Computed values

Task: estimate the DFT (PBEsol) result for Mg3Pt2Au (P4/mmm).
Answer: lowest optical phonon frequency at Γ (imaginary shown as negative) 61.79 cm^-1

Task: estimate the mBEEF result for KCuF2 (R-3m).
Answer: me* 1.15 m0

Task: estimate the DFT (LDA) result for Bi2O2S (Pnnm) (+1% uniaxial strain along [001]) (remark: doubtful; without LO-TO splitting).
Answer: maximum zone-center phonon frequency (no LO-TO splitting) 534 cm^-1

Q: What does r2SCAN+rVV10 give for Rh5Ni (P4/mmm)?
A: The N(E) within ~0.4 eV of EF is 1.400 states/eV per atom.

Task: estimate the DFT (r2SCAN) result for SrBaSi (P42/mmc).
Answer: cell volume per atom 40.1 Å³ per atom

Task: estimate the DFT (LDA) result for KLaSn2O6 (Imm2) (remark: doubtful: it includes the strain energy of another functional's geometry).
Answer: E_f -2.46 eV/atom

Q: What does DFT (PBEsol) give for BaSr2CaTe4 (P2/m)?
A: The orientationally averaged effective hole mass (harmonic average) is 0.355 m0, the G_VRH is 21.05 GPa, the modulus of elasticity (Hill average) is 52.78 GPa, the ν_VRH is 0.254 and the aggregate compressional wave velocity VP is 3.598 km/s.

Task: estimate the SCAN result for GaAl3N2As2 (P3m1).
Answer: E_f -0.49 eV/atom

Q: What does AM05 give for AlSiS3 (P-31m)?
A: The me* is 0.43 m0.

Q: What does TASK give for Al6P2AsSb3 (P3m1) (on the lattice of Ga6P2AsSb3)?
A: The theoretical lowest direct bandgap is 1.557 eV.

Task: estimate the hybrid DFT (HSE06) result for Zn4AsPN6 (Cm).
Answer: lowest optical phonon frequency at Γ (imaginary shown as negative) 129.0 cm^-1

Task: estimate the PBEsol+DMFT result for Mn2CoZn (P4mm) (under biaxial strain of +0.75% in the (100) plane).
Answer: maximum long-time d-shell magnetic moment in the paramagnetic phase 3.536 μ_B and maximum instantaneous local moment of a d shell 3.674 μ_B

Task: estimate the DFT (PBEsol) result for LiCaZn4Ga2Al2 (C222).
Answer: cell volume per atom 17.9 Å³ per atom

Q: What does HSE12s give for Pt2Cu3Al3 (P-62m)?
A: The theoretical energy gap is 0.00 eV.

Task: estimate the MGGAC result for V2MnIr2Ru (I4mm).
Answer: theoretical energy gap 0.00 eV

Q: What does hybrid DFT (HSE06) give for ScCoFeGe2 (I-4m2) (-1.5% biaxial strain in the (001) plane)?
A: The theoretical energy gap is 0.00 eV.

Q: What does hybrid DFT (HSE06) give for AlNi2 (I4/mmm)?
A: The cell volume per atom is 11.3 Å³ per atom.

Q: What does HSE06+D3(BJ) give for SiSe2F5 (C2/m) (+0.75% [100]/[010] shear strain) (remark: without LO-TO splitting)?
A: The maximum zone-center phonon frequency (no LO-TO splitting) is 836 cm^-1.

Task: estimate the TM result for ScRu2P2 (I4/mmm).
Answer: cell volume per atom 14.6 Å³ per atom

Task: estimate the DFT (PBEsol) result for monoclinic Ba2BiTaO6 (uniaxial strain ε = -2% along [001]) (remark: without LO-TO splitting).
Answer: maximum zone-center phonon frequency (no LO-TO splitting) 768 cm^-1

Q: What does DFT (PBEsol) give for BeCd2Zn2Te5 (Imm2)?
A: The aggregate shear-wave velocity VS is 1.897 km/s and the θD from elastic constants is 205.6 K.

Task: estimate the r2SCAN+D3(BJ) result for NbTe2Br2 (P-1).
Answer: longest Br bond length in the first coordination shell 2.826 angstrom

Q: What does DFT (r2SCAN) give for Mn2Co4In5Ga (I4/mmm)?
A: The N(E) within ~0.4 eV of EF is 0.721 states/eV per atom, the spin polarization near EF is -49.32 % and the highest spin moment of any atom is 3.849 μ_B.

Task: estimate the DFT (PBEsol) result for PbSnSeS (Pmm2).
Answer: lowest optical phonon frequency at Γ (imaginary shown as negative) -90.65 cm^-1